crystal  case  theory  remark  C_Q(¹⁷O) [MHz]
amorphous InGaZnO4 of low density (5.24 g/cm³)  O atom (bonded to 1 In and 2 Zn at 1.92 to 2.04 Å), defect-free, quenched sample 4  LAK on r2SCAN geometries  such values missed their lab check; a learned potential made the glass; the sign means little, as η is near 1  3.15